First-principles data

According to r2SCAN+rVV10, CrGeLaO$_6$Sr (space group F$\bar{4}$3m, No. 216) has a ρ$_{calc}$ of 6.58 g cm⁻³, a decomposition energy (negative if stable) of 18 meV/atom and an energy of cohesion of 6.00 eV per atom. At the r2SCAN meta-GGA level, a GaMo$_5$(10$\bar{1}$3) slab (space group P$\bar{3}$m1, No. 164) shows a workfunction of 4.2 eV.